Calculated properties

Crystal & Symmetry & Case & Functional & Remark & Result \\
\hline
Ca2Bi2(PO4)3Cl & P1, No. 1 & - & r²SCAN & - & net moment 0.00 μB/atom \\
NaScTe2 & P63/mmc & - & r²SCAN+rVV10 & - & net moment 0.00 μB/atom \\
Ge3MoO6 & R-3 & - & r²SCAN+U & - & volume 15.4 Å³/atom \\
Pt3P4 & P2_1/c, No. 14 & - & r²SCAN+rVV10 & - & energy of formation -0.38 eV/atom \\
Sc4N & Cmce, No. 64 & - & r²SCAN & - & density 3.26 g/cm³; energy above competing phases 66 meV/atom; cohesive energy 4.99 eV/atom; states at Fermi level 0.30 per eV per atom \\
NiSc2O5 & C2/m, No. 12 & - & r²SCAN+U & - & theoretical band gap 0.96 eV \\
La2WO5(O2) & P3 & - & r²SCAN+rVV10 & - & density 7.07 g/cm³; energy above competing phases 58 meV/atom; cohesive energy 6.61 eV/atom \\
SrSnNbN3 & Pna21 & - & r²SCAN & - & volume 18.2 Å³/atom \\
chalcopyrite CdSnSb2 & - & start: HSE06 & G0W0 from HSE06 with spin-orbit coupling & - & margin of the class by G0W0 0.04 eV; inversion energy by G0W0 (negative if inverted) -0.04 eV \\
ScInSb2 & P1, No. 1 & - & r²SCAN+rVV10 & - & density 5.65 g/cm³; energy above competing phases 51 meV/atom; cohesive energy 3.73 eV/atom; states at Fermi level 0.14 per eV per atom \\
CaNiIn2O5 & P2/m, No. 10 & - & r²SCAN+U & - & net moment 0.00 μB/atom \\
BaPF & P222_1, No. 17 & - & r²SCAN & - & theoretical least direct gap 0.84 eV \\
Mo3N & P6_322, No. 182 & - & r²SCAN & - & net moment 0.00 μB/atom \\
V2Mo3N6 & P6_3/mcm, No. 193 & - & r²SCAN & - & theoretical band gap 0.06 eV \\
NbMo7Si16 & P4/mmm, No. 123 & - & r²SCAN & - & net moment 0.00 μB/atom \\
GaRuO3 & C2/m, No. 12 & - & r²SCAN & the magnetic order is undecided & largest atomic moment 0.68 μB; magnetisation 0.00 T; lead of parallel spins over the best other order -1 meV per magnetic atom \\
CdSn2 & R-3m, No. 166 & - & r²SCAN+rVV10 & - & density 4.99 g/cm³; energy above competing phases 243 meV/atom; cohesive energy 2.51 eV/atom; states at Fermi level 0.14 per eV per atom \\
Sc3GaO4 & P-1, No. 2 & - & r²SCAN & - & density 4.34 g/cm³; energy above competing phases 87 meV/atom; cohesive energy 6.50 eV/atom; states at Fermi level 0.07 per eV per atom \\
AuSn2SiAs3 & Pc, No. 7 & - & r²SCAN+rVV10 & - & energy of formation -0.05 eV/atom \\
NaLiGa2Te4 & I-4 & - & r²SCANh & - & theoretical band gap 2.58 eV \\
PtMoO5 & P2_1/c, No. 14 & - & r²SCAN+rVV10 & - & volume 11.5 Å³/atom \\
InSbO3 & R3m, No. 160 & - & r²SCAN+rVV10 & - & net moment 0.00 μB/atom \\
Ba2CaRuSb3 & P1, No. 1 & - & r²SCAN & - & energy above competing phases 94 meV/atom; cohesive energy 3.81 eV/atom; states at Fermi level 0.23 per eV per atom \\
YVNi & P-4m2, No. 115 & - & r²SCAN & - & largest atomic moment 1.47 μB; magnetisation 0.00 T; size of the spin polarisation at Fermi level 0.00 %; lead of parallel spins over the best other order -56 meV per magnetic atom \\